First-principles data

clean (111) surface of aluminum, surface Al atom (bonded to 8 Al, and to O of the adsorbate; 0.2 Å above the adsorbate-free surface's top heavy atom) beside intact adsorbed HCOOH, coverage 0.91 per nm²; r²SCAN+rVV10; minimum bond distance r_min(Al–Al): 2.73 Å; maximum Al–Al bond length: 2.96 Å; substrate–adsorbate bond distance d(Al–O): 1.92 Å